Calculated properties

formula; space group; system; method; remark; defect formation energy [eV]
Sc8C3Se4O; R-3m, No. 166; neutral H_i, 32-atom cell, from the pure elements; r2SCAN+SOC; doubtful: it includes the strain energy of another functional's geometry; 0.39
SrAu2In; P6_3/mmc, No. 194; neutral H_i, 32-atom cell, from the pure elements; DFT-r2SCAN; -; -0.11
La2NbIr4Ge3; P-4m2, No. 115; neutral V_Ge (4-fold site), 30-atom cell, from the pure elements; DFT-PBEsol; -; 3.42
CsSnGaF6; P1, No. 1; neutral V_F (site 4 of 6), 27-atom cell, from the pure elements; DFT-r2SCAN; doubtful: it includes the strain energy of another functional's geometry; 5.47